LAK + Boltzmann transport with a constant relaxation time run on Y2Al3Si2 (C2/m), r2SCAN structure, axes b < c < a (remark: the same calculation in r2SCAN missed its lab check on Hall coefficients for a constant mean free path) finished: orientation-averaged normal Hall coefficient at 295 K (low field, negative for n-type conduction) = 4.99 ×10⁻¹⁰ m³/C
LAK on r²SCAN geometries run on amorphous Ga2O3, O atom (bonded to 3 Ga; 3.90 Å from the defect) at an O vacancy (charge +2; the missing O was bonded to 3 Ga; nearest metals Ga at 2.3 Å, Ga at 2.4 Å, Ga at 2.7 Å, Ga at 3.0 Å and Ga at 3.3 Å) (remark: such values missed their lab check; a learned potential made the glass) finished: ¹⁷O quadrupole coupling constant (C_Q) = -5.43 MHz